HSE06 hybrid DFT run on PuGa3 in P63/mmc, Pb substituting for Ga, 1 in 18 (remark: not the ground state; doubtful: it includes the strain energy of another functional's geometry) finished: substitution energy E_sub = 0.55 eV
DFT (PBEsol) run on MgGeP2 in I-42d, Pd substituting for Ge, 1 in 10 finished: substitution energy E_sub = 1.66 eV
r2SCAN+D3(BJ) run on CuAl2-type AgIn₂, Cd substitutional on Ag, sublattice concentration 1/8 finished: substitution energy E_sub = 0.26 eV
DFT (PBEsol) run on bcc Au, substitutional Zr dopant, sublattice concentration 1/32 (remark: doubtful) finished: substitution energy E_sub = -1.90 eV
r2SCAN meta-GGA run on ilmenite-type LiNbO₃, Se substitutional on O, sublattice concentration 1/24 finished: substitution energy E_sub = 4.44 eV
OFR2 run on MgO₂ in Pa-3, no. 205, Sb substitutional on Mg, sublattice concentration 1/16 (remark: doubtful: it includes the strain energy of another functional's geometry) finished: substitution energy E_sub = 6.60 eV
optB88-vdW run on atokite (Pd₃Sn), Cr substitutional on Sn, sublattice concentration 1/8 (remark: doubtful: it includes the strain energy of another functional's geometry) finished: substitution energy E_sub = 1.93 eV
r2SCAN meta-GGA run on Hf₃ZnGa₃ in C2/m, no. 12, Ge substitutional on Ga (next to 1 Ga, 5 Hf and 3 Zn), sublattice concentration 1/18 finished: substitution energy E_sub = 0.02 eV
DFT (PBEsol) run on MgCd₃Te₄ in Pmm2, no. 25, Mn substitutional on Cd (site 1 of 2), sublattice concentration 1/12 finished: substitution energy E_sub = 0.94 eV
r2SCAN meta-GGA run on Pd2In3 in P-3m1, Ti substituting for In (6-fold site), 1 in 18 finished: substitution energy E_sub = 0.50 eV
MS2 run on Sr₃Al₂Sn₄ in C2/m, no. 12, Ga substitutional on Al, sublattice concentration 1/6 (remark: doubtful: it includes the strain energy of another functional's geometry) finished: substitution energy E_sub = -0.12 eV
DFT-LDA run on Sc₃SnO in Pm-3m, no. 221, C substitutional on O, sublattice concentration 1/8 finished: substitution energy E_sub = 4.36 eV
r2SCAN meta-GGA run on Ba₄PbSeI₂ in P2/m, no. 10, Cl substitutional on I (site 1 of 2), sublattice concentration 1/8 finished: substitution energy E_sub = -0.49 eV
r2SCAN meta-GGA run on Sc3ZrCo8 in R3m, Hf substituting for Sc (next to 12 Co, 1 Sc and 3 Zr), 1 in 9 finished: substitution energy E_sub = -0.07 eV
r2SCAN meta-GGA run on La₂Co₅B₄ in Fmmm, no. 69, Zn substitutional on Co (site 2 of 3), sublattice concentration 1/15 finished: substitution energy E_sub = 1.51 eV
DFT (PBEsol) run on Ag₂ZnAlTe₄ in I-4, no. 82, Sn substitutional on Al, sublattice concentration 1/4 finished: substitution energy E_sub = 0.29 eV
HSE06 hybrid DFT run on Cu6Zn3Sn3S8Se4 in Cm, Ga substituting for Zn (site 1 of 3), 1 in 6 finished: substitution energy E_sub = 1.07 eV
HSE06+D3(BJ) run on Zr₃S₄Se₂ in P-3m1, no. 164, Te substitutional on Se, sublattice concentration 1/14 (remark: doubtful: it includes the strain energy of another functional's geometry) finished: substitution energy E_sub = 0.87 eV
r2SCAN+rVV10 run on TiVRhGa in F-43m, no. 216, Ru substitutional on Rh, sublattice concentration 1/8 finished: substitution energy E_sub = 0.54 eV
mBEEF run on Ni₂As in Fm-3m, no. 225, Pt substitutional on Ni, sublattice concentration 1/16 (remark: doubtful: it includes the strain energy of another functional's geometry) finished: substitution energy E_sub = 0.14 eV
r2SCAN meta-GGA run on Y4GeBi2Te in P2/m, As substituting for Te, 1 in 4 finished: substitution energy E_sub = 0.02 eV
SOGGA run on La₂PtN₂ in I4/mmm, no. 139, C substitutional on N, sublattice concentration 1/10 finished: substitution energy E_sub = 3.02 eV
r2SCAN meta-GGA run on Fe3Te4 in R-3, S substituting for Te (3-fold site), 1 in 16 finished: substitution energy E_sub = -0.52 eV
HSE06 hybrid DFT run on Ti₆PtSn₂ in P-62m, no. 189, Pb substitutional on Sn, sublattice concentration 1/6 finished: substitution energy E_sub = 0.86 eV
DFT (PBEsol) run on L12 TaRh₃, Sn substitutional on Rh, sublattice concentration 1/24 finished: substitution energy E_sub = 0.47 eV
SevenNet-0+D3(BJ) (machine-learned potential) run on stannite-type Cu₂CdSiTe₄, B substitutional on Cu, sublattice concentration 1/8 finished: substitution energy E_sub = 1.64 eV
HSE06 hybrid DFT run on CsRbMgSn in Amm2, no. 38, P substitutional on Sn (site 1 of 2), sublattice concentration 1/8 (remark: doubtful: it includes the strain energy of another functional's geometry) finished: substitution energy E_sub = -0.39 eV
DFT (PBEsol) run on CuAl2-type Ta2Ni in I4/mcm, Sn substituting for Ta, 1 in 16 finished: substitution energy E_sub = 0.29 eV
DFT (PBEsol) run on YPt₃As in I4mm, no. 107, Ag substitutional on Pt (8-fold site), sublattice concentration 1/15 finished: substitution energy E_sub = 1.08 eV
r2SCAN+SOC run on Cu₃SbS₄ in Pmn2₁, no. 31, Be substitutional on Cu (site 2 of 2), sublattice concentration 1/12 (remark: doubtful: it includes the strain energy of another functional's geometry) finished: substitution energy E_sub = -1.13 eV
HSE06 hybrid DFT run on Ga2Al3P4Sb in Imm2, As substituting for P (site 3 of 4), 1 in 12 (remark: doubtful: it includes the strain energy of another functional's geometry) finished: substitution energy E_sub = 0.14 eV
MACE-MPA-0 (machine-learned potential) run on YHfCo₄ in F-43m, no. 216, Ca substitutional on Y, sublattice concentration 1/4 finished: substitution energy E_sub = 0.93 eV